With r2SCAN+rVV10, we obtain for BaZrP (P4/nmm) a free-carrier plasma frequency of 2.04 eV, a √⟨v_F²⟩ of 3.49 ×10⁵ m/s, a ρλ of 44.3 ×10⁻¹⁶ Ω m², an ω_p,min of 1.70 eV, a maximum plasma frequency of 2.20 eV and a figure of merit ρλ along the optimal transport axis of 40.7 ×10⁻¹⁶ Ω m².
Calculations on ordered Ba₀.₅Sr₀.₅RuSi (P4mm) with r2SCAN+rVV10 yield a free-carrier plasma frequency of 1.90 eV, a √⟨v_F²⟩ of 3.00 ×10⁵ m/s, a ρλ of 44.7 ×10⁻¹⁶ Ω m², an ω_p,min of 1.20 eV, a maximum plasma frequency of 2.16 eV and a figure of merit ρλ along the optimal transport axis of 35.5 ×10⁻¹⁶ Ω m².
Calculations on Ba₈Rh₂Pd (C2/m) with r2SCAN yield a free-carrier plasma frequency of 2.06 eV, a √⟨v_F²⟩ of 3.39 ×10⁵ m/s, a ρλ of 42.3 ×10⁻¹⁶ Ω m², an ω_p,min of 2.00 eV, a maximum plasma frequency of 2.13 eV and a figure of merit ρλ along the optimal transport axis of 39.6 ×10⁻¹⁶ Ω m².
With r2SCAN, we obtain for CaLaY₂Co (P4/mmm) a free-carrier plasma frequency of 2.26 eV, a √⟨v_F²⟩ of 2.46 ×10⁵ m/s, a ρλ of 26.0 ×10⁻¹⁶ Ω m², an ω_p,min of 2.12 eV, a maximum plasma frequency of 2.33 eV and a figure of merit ρλ along the optimal transport axis of 25.8 ×10⁻¹⁶ Ω m².
With r2SCAN, we obtain for Ca₂LaPd (Cmcm) a free-carrier plasma frequency of 1.70 eV, a √⟨v_F²⟩ of 2.16 ×10⁵ m/s, a ρλ of 39.0 ×10⁻¹⁶ Ω m², an ω_p,min of 1.45 eV, a maximum plasma frequency of 1.92 eV and a figure of merit ρλ along the optimal transport axis of 29.4 ×10⁻¹⁶ Ω m².
Calculations on BaRhZn (P4/nmm) with r2SCAN yield a free-carrier plasma frequency of 2.26 eV, a √⟨v_F²⟩ of 3.53 ×10⁵ m/s, a ρλ of 38.0 ×10⁻¹⁶ Ω m², an ω_p,min of 1.99 eV, a maximum plasma frequency of 2.38 eV and a figure of merit ρλ along the optimal transport axis of 36.8 ×10⁻¹⁶ Ω m².
Calculations on Sr₄Ag (Fdd2) with r2SCAN yield a free-carrier plasma frequency of 2.01 eV, a √⟨v_F²⟩ of 3.11 ×10⁵ m/s, a ρλ of 42.3 ×10⁻¹⁶ Ω m², an ω_p,min of 1.93 eV, a maximum plasma frequency of 2.14 eV and a figure of merit ρλ along the optimal transport axis of 41.1 ×10⁻¹⁶ Ω m².
Calculations on Sr₄IrCl₃ (P2/c) with r2SCAN+rVV10 yield a free-carrier plasma frequency of 0.68 eV, a √⟨v_F²⟩ of 2.33 ×10⁵ m/s, a ρλ of 294 ×10⁻¹⁶ Ω m², an ω_p,min of 0.25 eV, a maximum plasma frequency of 1.09 eV and a figure of merit ρλ along the optimal transport axis of 125 ×10⁻¹⁶ Ω m².
Calculations on Y₃InGa₃ (C2/m) with r2SCAN yield a free-carrier plasma frequency of 1.90 eV, a √⟨v_F²⟩ of 2.58 ×10⁵ m/s, a ρλ of 38.3 ×10⁻¹⁶ Ω m², an ω_p,min of 1.62 eV, a maximum plasma frequency of 2.04 eV and a figure of merit ρλ along the optimal transport axis of 32.8 ×10⁻¹⁶ Ω m².
Calculations on Ba₈N₂S (C2/m) with r2SCAN+rVV10 yield a free-carrier plasma frequency of 0.28 eV, a √⟨v_F²⟩ of 1.21 ×10⁵ m/s, a ρλ of 790 ×10⁻¹⁶ Ω m², an ω_p,min of 0.25 eV, a maximum plasma frequency of 0.30 eV and a figure of merit ρλ along the optimal transport axis of 694 ×10⁻¹⁶ Ω m².
Calculations on Ba₃MgAg (Cmcm) with r2SCAN yield a free-carrier plasma frequency of 2.18 eV, a √⟨v_F²⟩ of 3.10 ×10⁵ m/s, a ρλ of 34.2 ×10⁻¹⁶ Ω m², an ω_p,min of 1.44 eV, a maximum plasma frequency of 2.49 eV and a figure of merit ρλ along the optimal transport axis of 26.9 ×10⁻¹⁶ Ω m².
With r2SCAN, we obtain for Gd₂CoGe₂ (C2/m) a free-carrier plasma frequency of 2.31 eV, a √⟨v_F²⟩ of 2.77 ×10⁵ m/s, a ρλ of 28.5 ×10⁻¹⁶ Ω m², an ω_p,min of 1.72 eV, a maximum plasma frequency of 2.90 eV and a figure of merit ρλ along the optimal transport axis of 18.6 ×10⁻¹⁶ Ω m².